Calculated properties

Q: What does DFT-r2SCAN give for Hf2InPt9 (P4/mmm)?
A: The V/N is 16.1 A^3/atom.